DFT results

With ωB97M-V/SMD//B3LYP-D4, we obtain for Si–Si bond scission by OH⁻ in water for the silicon model cluster Si(SiH3)(OH)2–SiH3 (3 additional explicit H₂O, etchant at 1 mol L⁻¹, associative reaction path) (remark: this method missed its lab check) an E_elec(RC) rel. to isolated reactants of -83.8 kJ mol⁻¹, an electronic energy of transition state 1 (silicon–oxygen bond formation) referenced to the infinitely separated reactants of -44.1 kJ mol⁻¹, an electronic energy change from the separated reactants to the first intermediate (adduct) of -72.0 kJ mol⁻¹, a ΔE_el(TS2, Si–Si cleavage) vs. separated reactants of -66.0 kJ mol⁻¹, an electronic energy change from the isolated reactants to the second intermediate (bond cleaved, center bearing a new group) of -91.1 kJ mol⁻¹ and an electronic energy of the third transition state (hydrogen transfer) with respect to the separated reactants of -74.2 kJ mol⁻¹.
Calculations on the aqueous cleavage of the Si-O bond of Si(OH)2-O in the ring Si(OH)2O(SiH2O) (a cluster model of strained SiO2) by acid hydrolysis with H3O⁺ (3 additional explicit H₂O, etchant at 1 mol L⁻¹, associative reaction path) with ωB97M-V/SMD//B3LYP-D4 (remark: this method missed its lab check; probably too high, as the hydronium must stay beside the bond) yield an E_elec(RC) rel. to isolated reactants of -38.3 kJ mol⁻¹, an electronic energy of transition state 1 (silicon–oxygen bond formation) referenced to the infinitely separated reactants of -22.8 kJ mol⁻¹, an electronic energy change from the separated reactants to the first intermediate (adduct) of -44.0 kJ mol⁻¹, a second-step (H transfer) transition-state electronic energy relative to the reactants at infinite separation of -27.4 kJ mol⁻¹, an electronic energy ΔE of intermediate 2 (adduct) referenced to the free reactants of -30.2 kJ mol⁻¹ and an electronic energy of the third transition state relative to the separated reactants (Si-O breaks and 3 H transfers) of -18.7 kJ/mol.
With ωB97M-V/SMD//B3LYP-D4, we obtain for the splitting of the Ge–H bond in GeH2(GeH3)–H (a cluster mimicking Ge) by molecular water under aqueous conditions (direct mechanism in pure water, no adduct, 3 extra explicit H2O) (remark: this method missed its lab check) an E_elec(RC) rel. to isolated reactants of -18.7 kJ mol⁻¹, an electronic energy of the transition state relative to the separated reactants (Ge-O forms, Ge-H breaks and 4 H transfers) of 151.5 kJ/mol and an electronic energy ΔE of the product complex referenced to the free reactants of -0.8 kJ mol⁻¹.
Calculations on the aqueous cleavage of the Si-N bond of Si(OH)3-N(CH3)2 (a cluster model of SiCN) by HF (3 further explicit waters, etchant at 1 mol/L, associative path) with ωB97M-V/SMD//B3LYP-D4 (remark: this method missed its lab check) yield an E_elec(RC) rel. to isolated reactants of -85.0 kJ mol⁻¹, an electronic energy of transition state 1 (silicon–fluorine bond formation) referenced to the infinitely separated reactants of -77.6 kJ mol⁻¹, an electronic energy of the adduct intermediate relative to the separated reactants of -131.3 kJ mol⁻¹, an electronic energy of TS2 (Si-N bond cleavage and H transfer) relative to the separated reactants of -96.9 kJ mol⁻¹ and an electronic energy ΔE of the product complex referenced to the free reactants of -140.8 kJ mol⁻¹.
Calculations on the Si-N cleavage reaction in the SiN_x wet etch by aqueous H3PO4 (model cluster Si(NHSiH3)2F-NHSiH3) (3 additional explicit H₂O, etchant at 1 mol L⁻¹, associative reaction path) with ωB97M-V/SMD//B3LYP-D4 (remark: this method missed its lab check) yield an E_elec(RC) rel. to isolated reactants of -35.6 kJ mol⁻¹, an electronic energy of transition state 1 (silicon–oxygen bond formation) referenced to the infinitely separated reactants of -22.9 kJ mol⁻¹, an electronic energy change from the separated reactants to the first intermediate (adduct) of -44.7 kJ mol⁻¹, a second-step (H transfer) transition-state electronic energy relative to the reactants at infinite separation of -31.9 kJ mol⁻¹, an electronic energy ΔE of intermediate 2 (adduct) referenced to the free reactants of -80.3 kJ mol⁻¹ and a ΔE_elec of the adduct intermediate Int3 vs. separated reactants of -82.9 kJ mol⁻¹.
Calculations on the aqueous cleavage of the Zn-O bond of Zn(OH)(H2O)2-OZn(OH)(H2O)2 (a cluster model of an oxide of In, Ga, Zn or Sn, such as IGZO or ITO) by F⁻ (3 further explicit waters, etchant at 1 mol/L, a path on which the metal first binds the new group) with ωB97M-V/SMD//B3LYP-D4 (remark: this method missed its lab check; includes the metal's uptake of water; the metal may hold too few waters; forms with a further bridge, which can be much lower, were left out) yield an E_elec(RC) rel. to isolated reactants of -84.9 kJ mol⁻¹, an electronic energy of transition state 1 (zinc–fluorine bond formation) referenced to the infinitely separated reactants of -65.7 kJ mol⁻¹, an electronic energy of the uncleaved intermediate with a new non-water group attached to the metal, relative to the sum of the isolated reactant energies of -91.4 kJ mol⁻¹, a relative electronic energy of TS2 (Zn-O scission, separated reactants as zero) of -47.6 kJ mol⁻¹ and an electronic energy ΔE of the product complex referenced to the free reactants of -78.2 kJ mol⁻¹.
With ωB97M-V/SMD//B3LYP-D4, we obtain for HF-induced Si–Si bond scission in the silicon model cluster Si(SiH3)2(OH)–SiH3 in the aqueous phase (3 additional explicit H₂O, etchant at 1 mol L⁻¹, associative reaction path) (remark: this method missed its lab check) an E_elec(RC) rel. to isolated reactants of -32.0 kJ mol⁻¹, an electronic energy ΔE of transition state 1 (2 hydrogen transfers and Si–F bond formation) referenced to the free reactants of 9.0 kJ mol⁻¹, an electronic energy of the adduct intermediate relative to the separated reactants of 4.0 kJ mol⁻¹, an electronic energy of the second transition state relative to the separated reactants (Si-Si breaks and 2 H transfers) of 42.4 kJ/mol and an electronic energy ΔE of the product complex referenced to the free reactants of -130.4 kJ mol⁻¹.
Calculations on HF-induced Si–Si bond scission in the silicon model cluster Si(OH)2F–SiH3 in the aqueous phase (3 additional explicit H₂O, etchant at 1 mol L⁻¹, associative reaction path) with ωB97M-V/SMD//B3LYP-D4 (remark: this method missed its lab check) yield an E_elec(RC) rel. to isolated reactants of -36.4 kJ mol⁻¹, an electronic energy ΔE of transition state 1 (2 hydrogen transfers and Si–F bond formation) referenced to the free reactants of -21.5 kJ mol⁻¹, an electronic energy of the adduct intermediate relative to the separated reactants of -47.9 kJ mol⁻¹, an electronic energy of the second transition state relative to the separated reactants (Si-Si breaks and 3 H transfers) of 30.5 kJ/mol and an electronic energy ΔE of the product complex referenced to the free reactants of -160.8 kJ mol⁻¹.
Calculations on the aqueous cleavage of the Si-H bond of Si(AsH2)(SiH3)(OH)-H (a cluster model of silicon with arsenic) by F⁻ (3 additional explicit H₂O, etchant at 1 mol L⁻¹, associative reaction path) with ωB97M-V/SMD//B3LYP-D4 (remark: this method missed its lab check) yield an E_elec(RC) rel. to isolated reactants of -47.2 kJ mol⁻¹, an electronic energy of transition state 1 (silicon–fluorine bond formation) referenced to the infinitely separated reactants of -33.1 kJ mol⁻¹, an electronic energy change from the separated reactants to the first intermediate (adduct) of -51.6 kJ mol⁻¹, a relative electronic energy of TS2 (Si-H scission, separated reactants as zero) of 23.6 kJ mol⁻¹, an electronic energy change from the isolated reactants to the second intermediate (bond cleaved, center bearing a new group) of 22.7 kJ mol⁻¹ and an electronic energy of the third transition state (hydrogen transfer) with respect to the separated reactants of 28.5 kJ mol⁻¹.
Calculations on peracetic acid oxidation of the Si-H bond of SiHF2-H in water (extra explicit H2O: 3, etchant: 1 mol/L, reaction type: multistep oxidation) with ωB97M-V/SMD//B3LYP-D4 (remark: this method missed its lab check) yield an E_elec(RC) rel. to isolated reactants of -19.9 kJ mol⁻¹, an electronic energy of the first saddle point (Si–O bond making with H transfer) relative to the separated-reactant asymptote of -16.6 kJ mol⁻¹, an electronic energy of the adduct intermediate relative to the separated reactants of -29.1 kJ mol⁻¹, an electronic energy of the second transition state relative to the separated reactants (H-O forms, Si-H breaks, O-O breaks and H transfer) of 25.9 kJ/mol and an electronic energy ΔE of the product complex referenced to the free reactants of -499.2 kJ mol⁻¹.
Calculations on the aqueous cleavage of the Si-O bond of SiH-O at a corner of the cage Si4O6, whose other corners bear H (a cluster model of hydrogen silsesquioxane) by OH⁻ (3 additional explicit H₂O, etchant at 1 mol L⁻¹, associative reaction path) with ωB97M-V/SMD//B3LYP-D4 (remark: this method missed its lab check) yield an E_elec(RC) rel. to isolated reactants of -22.4 kJ mol⁻¹, an electronic energy change from the separated reactants to the first intermediate (adduct) of -37.9 kJ mol⁻¹, an electronic energy of the transition state involving 2 hydrogen transfers (TS2) referenced to the infinitely separated reactants of -36.7 kJ mol⁻¹, an electronic energy ΔE of intermediate 2 (adduct) referenced to the free reactants of -108.6 kJ mol⁻¹, an electronic energy of the third transition state (Si–O bond breaking) with respect to the separated reactants of -100.7 kJ mol⁻¹ and an electronic energy ΔE of the product complex referenced to the free reactants of -159.6 kJ mol⁻¹.
Calculations on the aqueous cleavage of the Si-H bond of SiH2(GeH3)-H (a cluster model of SiGe) by OH⁻ (3 further explicit waters, etchant at 1 mol/L, associative path) with ωB97M-V/SMD//B3LYP-D4 (remark: this method missed its lab check) yield an E_elec(RC) rel. to isolated reactants of -20.1 kJ mol⁻¹, an electronic energy of transition state 1 (silicon–oxygen bond formation) referenced to the infinitely separated reactants of -12.2 kJ mol⁻¹, an electronic energy change from the separated reactants to the first intermediate (adduct) of -37.7 kJ mol⁻¹, a relative electronic energy of TS2 (Si-H scission, separated reactants as zero) of 9.6 kJ mol⁻¹, an electronic energy change from the isolated reactants to the second intermediate (bond cleaved, center bearing a new group) of 0.8 kJ mol⁻¹ and an electronic energy of the third transition state (hydrogen transfer) with respect to the separated reactants of 3.9 kJ mol⁻¹.